According to DFT-r2SCAN, ordered Ti<sub>0.5</sub>Zr<sub>0.5</sub>Se<sub>0.5</sub>Te<sub>1.5</sub> (P1, triclinic) has a density of states N(E) averaged over approximately E<sub>F</sub> ± 0.4 eV of 0.325 states/eV per atom.
According to DFT-PBEsol, a (101)-oriented Hg<sub>2</sub>S<sub>4</sub>Si surface (I-42m, tetragonal) (5.0 Å thick layer) has a surface energy per unit area of 0.1 J m-2.
According to DFT-r2SCAN, a (11-20)-oriented GeMgO<sub>6</sub>Y<sub>2</sub> surface (R-3, rhombohedral) (8.1 Å thick layer) has a computed smallest valence-to-conduction band gap at the same k-point of 3.969 eV.
At the MACE-MPA-0 (machine-learned potential) level, BaNb<sub>2</sub>O<sub>8</sub>Sn (C2/m, monoclinic) shows an E<sub>form</sub> of -2.6 eV per atom.